DFT results

| Compound | Space group | System | experiment | Theory | Remark | Result |
|---|---|---|---|---|---|---|
| Rh2Sn3 | P6_3/mmc | - | - | DFT-PBEsol | - | E_form -0.42 eV/atom |
| MgAg2SiSSe3 | Cm | - | - | DFT-PBEsol | - | volume per atom 23.6 Å^3/atom |
| HfZr2N(11-20) slab | R-3m | slab thickness = 9.6 Å | - | HLE17 | - | E_vac − E_F 3.26 eV |
| Ti3Cu2In3 | P-62m | - | - | DFT (r2SCAN) | - | magnetic moment per atom 0.12 μ_B/atom |
| V13Pd3 | Amm2 | neutral point defect v_V (site 2 of 7), simulation box of 32 atoms | - | DFT-PBEsol | - | density of states within about 0.4 eV of the Fermi energy 1.057 states/eV per atom |
| LaBiO2Se | P2_1/m | - | - | LAK | doubtful | harmonic average of the effective mass of holes over crystal directions 1.052 m0 |
| Co2N(11-20) slab | P-31m | slab thickness = 9.3 Å | - | DFT-PBEsol | - | density of states within about 0.2 eV of the Fermi energy 1.162 states/eV per atom; electron spin polarization in an energy window around E_F -32.84 %; highest spin moment of any atom 0.898 Bohr magnetons |
| Ti8CuNi2Pt | I4/mmm | - | - | DFT (LDA) | doubtful: it includes the strain energy of another functional's geometry | E_form -0.35 eV/atom |
| Hf3Zn2 | P4/mmm | - | - | PET-MAD-S 1.6 (machine-learned potential) | - | elastic stiffness c44 59.64 GPa; Poisson's ratio ν_H in the Hill approximation 0.362; isotropic aggregate V_P 3.605 km s⁻¹; aggregate shear-wave velocity V_S 1.679 km s⁻¹; Debye temperature Θ_D from the average sound velocity 212.3 K |
| MgSc2Ni | P4/mmm | - | - | DFT-PBEsol | - | density of states within about 0.2 eV of the Fermi energy 0.755 states/eV per atom; average band velocity magnitude at E_F 3.426 10⁵ m/s; Voigt–Reuss–Hill shear modulus 28.17 GPa; modulus of elasticity (Hill average) 73.79 GPa; elastic stiffness c11 122.8 GPa; elastic stiffness c12 52.05 GPa |
| PuGa6 | P4/nbm | point defect Pb_Ga (5-fold site), 1 of 24 replaced | - | DFT-PBEsol | not the ground state | energy of substitution 1.02 eV |
| ordered Ga0.4Al0.6As0.2Sb0.8 | Cm | - | - | hybrid DFT (HSE06) | - | volume per atom 27.9 Å^3/atom |
| Ti3Al2 | R-3m | - | - | DFT (r2SCAN) | - | unit cell dimension a 4.481 angstrom; lattice parameter c 14.24 angstrom |
| Zr2PdGe2(100) slab | P4/mbm | slab thickness = 6.6 Å | - | PBEsol+DMFT | - | maximum PM-phase persistent d-shell moment 0.021 Bohr magnetons; largest unscreened (instantaneous) d-shell local moment 0.766 Bohr magnetons; quasiparticle mass enhancement 1.005 |
| ZrCu2Zn(110) slab | Fm-3m | slab thickness = 8.7 Å | - | hybrid DFT (HSE06) | - | E_vac − E_F 3.89 eV |
| TaTe4 | C2/c | Co substituting for Ta, 1 in 6 | - | HSE12 | doubtful: the moment doesn't fit the electron count, so bands are partly filled on this k-mesh | total spin moment per cell 3 Bohr magnetons; highest spin moment of any atom 2.539 Bohr magnetons |
| NbAu4 | - | film with its surfaces parallel to the (0001) planes, around 12 Å thick, {111} surface in the parent cubic setting | - | DFT (r2SCAN) | - | density of states within about 0.2 eV of the Fermi energy 0.457 states/eV per atom |
| Ag2HgGeSe4(100) slab | I-42m | slab thickness = 5.9 Å | - | optPBE-vdW | - | electron affinity (EA) 4.71 eV |
| ordered W0.5Mo0.5STe | P-3m1 | neutral point defect Te_i, 48-atom host supercell, chemical potentials taken from the elemental phases | - | hybrid DFT (HSE06) | doubtful: it includes the strain energy of another functional's geometry | E_f 2.67 eV |
| PdPS | P2_13 | neutral point defect V_S, 24-atom host supercell, chemical potentials taken from the elemental phases | - | SOGGA11 | doubtful: it includes the strain energy of another functional's geometry | E_f 1.70 eV |
| zinc-blende HgSe | - | - | band gap 0.0 eV (zero-gap material) | r²SCANh | - | calculated width of the largest electronic gap close to E_F 0.264 eV; calculated occupied-unoccupied gap 0.264 eV |
| TiVC2 | P63/mmc | (11-20) surface, 7.4 Å film | - | DFT (r2SCAN) | - | electron spin polarization in an energy window around E_F 56.46 %; highest spin moment of any atom 0.990 Bohr magnetons |
| 1T-ZrTe2 | P-3m1 | K substituting for Zr, 1 in 9 | - | DFT (r2SCAN) | - | density of states within about 0.4 eV of the Fermi energy 0.348 states/eV per atom |
| CdI2 | - | 2D form | - | AM05 | - | electron affinity (EA) 3.61 eV |
| CeS2 | P4/nmm | - | a = 4.09 Å (tetragonal (pseudocubic)) | DFT-PBEsol | - | unit cell dimension a 4.005 angstrom; lattice parameter c 7.532 angstrom |
| NbW3Mo | Fmm2 | - | - | DFT (r2SCAN) | - | volume per atom 16.2 Å^3/atom |
| LiCa4Sc3 | Cmmm | - | - | hybrid DFT (HSE06) | - | K_0 26 GPa |
| Sc3SiTe2 | C2/m | Se substituting for Te (site 2 of 3), 1 in 12 | - | hybrid DFT (HSE06) | - | density of states within about 0.4 eV of the Fermi energy 0.325 states/eV per atom |
| Hg2WO4 | C2/c | neutral point defect V_O (3-fold site), 28-atom host supercell, chemical potentials taken from the elemental phases | - | hybrid DFT (HSE06) | doubtful: it includes the strain energy of another functional's geometry | E_f 2.98 eV |
| Ba3Sr4(101) slab | I4/mmm | slab thickness = 4.7 Å | - | DFT (r2SCAN) | - | mean distance to the closest neighbouring atom 4.322 angstrom; geometric slab thickness excluding atomic radii 4.329 angstrom; minimum interatomic distance 4.204 angstrom |
| Ni3GeSi2(100) slab | P2_1/m | slab thickness = 11.4 Å | - | OFR2 | - | E_vac − E_F 4.71 eV |
| CaMgSc2Zn4(10-10) slab | R-3m | slab thickness = 5.4 Å | - | r²SCAN+rVV10 | - | E_vac − E_F 3.21 eV |